Computed values

ScIBr (P21/m), selenium atom occupying a bromine lattice site (SeBr), 1 in 8 by r2SCAN+D3(BJ)+SOC (remark: doubtful: it includes the strain energy of another functional's geometry) => energy of substitution -0.47 eV
ordered W0.5Mo0.5Al (P4mm), (1 1 0) surface plane, 4.6 Å film by mBEEF => vacuum work function 4.55 eV
Nb3GaC2 (P63/mmc), scandium atom occupying a niobium lattice site (ScNb) (3-fold site), 1 in 24 by optB88-vdW => average DOS within approximately ±0.4 eV of the Fermi level 0.342 states/eV per atom
Mg4Pd5Au (P4/mmm), (110) surface, 4.5 Å film by HSE03 (remark: doubtful: it includes the strain energy of another functional's geometry) => specific surface energy 1.04 J m-2
MgLa2Sn9 (P4/mmm), neutral magnesium-on-lanthanum antisite defect (MgLa), 24-atom cell by GGA-PBEsol => average DOS within approximately ±0.4 eV of the Fermi level 0.502 states/eV per atom
Pt7Ni2 (P-31m) by GGA-PBEsol => average DOS within approximately ±0.4 eV of the Fermi level 1.455 states/eV per atom, spin polarisation near the Fermi level -27.86 %, max. atomic spin moment m_s 0.849 μ_B
Ti2Ni (I4/mmm), (1 0 1) surface plane, 14.2 Å film by r2SCAN meta-GGA => average nearest-neighbor distance 2.537 Å, vertical distance between the film's topmost and bottommost nuclei 13.18 Å, minimum nearest-neighbour distance 2.441 Å
SrCaNF (R3m), (11-20) surface, 10.8 Å film by GGA-PBEsol => electron affinity 1.75 eV
LiO2Cl (P42/ncm), sheet, 3 layers by HSE06+D3 => average nearest-neighbor distance 1.655 Å, distance between the outermost atomic planes 14.17 Å, average interlayer distance d 5.201 Å
NaLiSeO4 (I-4), (1 0 0) surface plane, 10.5 Å film by HSE06 hybrid DFT => average nearest-neighbor distance 1.771 Å, vertical distance between the film's topmost and bottommost nuclei 9.802 Å, minimum nearest-neighbour distance 1.621 Å
Mg2GaPN4 (Pmn21) by r2SCAN meta-GGA => average electron effective mass 0.32 m₀
Tl2SeI4 (I4/mmm) by r2SCAN meta-GGA => V/N 42.4 Å³/atom
TaSn2 (P6422), (0001) surface plane, 14.8 Å film by r2SCAN+SOC => calculated electronic band gap 0.00 eV
ferroelectric LiNbO3 (R3c), copper atom occupying a lithium lattice site (CuLi), 7.14% Cu by HSEsol => calculated largest gap near E_F 2.993 eV, calculated energy gap between occupied and unoccupied states 2.993 eV; vs experimental value: undoped LiNbO3 (ferroelectric, R3c): optical gap = 3.78 eV (direct, optical absorption)
CaO2 (C2/c), (0 1 0) surface plane, 5.3 Å film by HSE06 hybrid DFT => IP 3.86 eV
CdTiTeO6 (P312) by r2SCAN meta-GGA (remark: doubtful) => orientationally averaged effective hole mass (harmonic average) 2.078 m₀
PdNiIn2Bi (P3m1), (11-20) surface, 4.5 Å film by r2SCAN+rVV10 => vacuum work function 4.32 eV
CaCo2Sn2 (I4/mmm), (1 0 0) surface plane, 8.3 Å film by vdW-DF-cx+SOC => vacuum work function 4.17 eV
Rb4AuI2Cl (P2/m), selenium atom occupying a chlorine lattice site (SeCl), 1 in 4 by SevenNet-l3i5+D3(BJ) (machine-learned potential) => energy of substitution 2.72 eV
Y3RhPd2InSn2 (Cm), neutral palladium vacancy (VPd), 27-atom cell, from the pure elements by GGA-PBEsol => defect formation energy 2.19 eV
W2Al (P-3m1), (11-20) surface, 11.1 Å film by HSE06 hybrid DFT => average DOS within approximately ±0.2 eV of the Fermi level 0.394 states/eV per atom
Nb2AlC MAX phase, lead atom occupying a niobium lattice site (PbNb), 1 in 16 by HSE06 hybrid DFT => average DOS within approximately ±0.4 eV of the Fermi level 0.306 states/eV per atom
Mg3TiRh4 (R-3m), (10-10) surface, 5.0 Å film by GGA-PBEsol => vacuum work function 3.94 eV
KNa2Au3P2 (R-3m), neutral Na vacancy, 32-atom cell, from the pure elements by optB88-vdW (remark: doubtful: it includes the strain energy of another functional's geometry) => defect formation energy 1.50 eV